AcTeF (space group P63/mmc) by r2SCAN+rVV10 shifted to the HSE06 gap -> calculated onset–gap separation (E_onset − E_gap) 0.18 eV, direct absorption onset at α = 10 μm⁻¹ 3.34 eV, absorption coefficient at 589 nm from direct transitions 0.50 per μm, photovoltaic efficiency limit of a 0.5 μm film from direct optical transitions 16.6 %
Sr2Re6S11 (space group R-3c) by r2SCAN shifted to the HSE06 gap -> refractive index in the long-wavelength limit 3.12, optical permittivity ε_opt 9.76, refractive index n (λ = 589 nm) 3.56, double refraction at long wavelengths 0.122, Δn at 589 nm 0.251, direct absorption onset at α = 1 μm⁻¹ 2.27 eV
BiU (space group No. 166) by r2SCAN+rVV10 -> real part of the dielectric function at 633 nm 8.2, imaginary part of the dielectric function at 633 nm 10
Hf2NiS4 (space group No. 8) by r²SCAN -> rigidity modulus 46.4 GPa, elastic modulus 117 GPa, Poisson's ratio 0.26, density 6.80 g/cm³, hydrostatic bulk modulus 78.6 GPa, universal elastic anisotropy index 0.79
NbMnTl6S8 (space group No. 215) by r2SCAN+rVV10 -> m_e* 0.56 m_e
C8H14K2O12 (space group No. 14) by r2SCAN+rVV10 -> elastic constant C44 13.8 GPa, elastic constant C55 9.5 GPa, elastic constant C66 15.1 GPa, elastic constant C15 5.3 GPa, elastic constant C25 0.4 GPa, elastic constant C35 -1.0 GPa
NpH2Br8 (space group No. 12) by r2SCAN+rVV10 -> convex hull distance ΔE_hull 46 meV per atom, atomization energy per atom 2.73 eV atom⁻¹, density 4.43 g/cm³, formation energy with SOC -0.797 eV atom⁻¹
Pu2YNa3Se6 (space group No. 12) by r2SCAN+rVV10 -> energy separation between the spin-up and spin-down valence band maxima 1.32 eV, absolute difference between majority- and minority-spin CBM energies 0.92 eV
MgCr3O13P3 (space group No. 11) by r2SCAN+U -> electron DOS effective mass 5.3 m_e, N_c at room temperature 3.1e+20 per cm³, splitting between the lowest CB and the next like-spin CB 0.28 eV, energy separation to the opposite-spin conduction band minimum 0.00 eV, hole effective mass m_p* 9.2 m_e, hole density-of-states effective mass 7.4 m_e
Ba2MgGa3Sn4 (space group P-4m2) by r²SCAN -> ρλ figure of merit along the worst transport axis 171 ×10⁻¹⁶ Ω m²
Li3ClF2 (space group No. 71) by r²SCAN -> formation energy from the elements -2.8 eV atom⁻¹
MgTiPt2Bi2 (space group I-42d) by r²SCAN (remark: metallic, and in good metals electrons carry most of the heat) -> bulk modulus divided by modulus of rigidity 2.63, longitudinal wave velocity 3.84 km/s, S-wave velocity V_S 1.93 km/s, Debye-averaged speed of sound 2.16 km/s, θ_D 231 K, theoretical minimum κ_L 0.55 W m-1 K-1
La6CoIr2Pt (space group R3) by r²SCAN -> unscreened free-electron (Drude) plasma energy 2.38 eV, unscreened plasma energy (minimum over polarisation directions) 2.32 eV, ħω of the lowest plasmon 10.74 eV, absorptance averaged over the solar spectrum in the opaque limit 46 %, luminous transmittance of a 10 nm thick film 28 %, width of the energy range where the principal components of Re ε differ in sign 0.00 eV
ErN3O9 (space group No. 14) by r2SCAN+rVV10 -> rigidity modulus 16.7 GPa, elastic modulus 42.0 GPa, Poisson's ratio 0.26, density 3.80 g/cm³, hydrostatic bulk modulus 26.3 GPa, universal elastic anisotropy index 1.6
TcK6F12 (space group No. 2) by r2SCAN shifted to the HSE06 gap -> calculated onset–gap separation (E_onset − E_gap) 0.00 eV, direct absorption onset at α = 10 μm⁻¹ 1.50 eV, absorption coefficient at 589 nm from direct transitions 0.29 per μm, photovoltaic efficiency limit of a 0.5 μm film from direct optical transitions 22.0 %
AlCa11Sb9 (space group No. 45) by r2SCAN+rVV10 shifted to the HSE06 gap -> refractive index in the long-wavelength limit 3.38, optical permittivity ε_opt 11.4, refractive index n (λ = 589 nm) 4.65, double refraction at long wavelengths 0.235, Δn at 589 nm 0.927, direct absorption onset at α = 1 μm⁻¹ 1.66 eV